a vacancy of Se beside a vacancy of Se in the same plane in free-standing monolayer 2H-MoSe2 by HSE06 (remark: such values missed their lab check) => transition level above valence band (+1/0) -0.36 eV, transition level below conduction band (+1/0) 2.33 eV, transition level relative to the vacuum level (+1/0) -6.08 eV, transition level above valence band (0/-1) 1.33 eV, transition level below conduction band (0/-1) 0.65 eV, transition level relative to the vacuum level (0/-1) -4.39 eV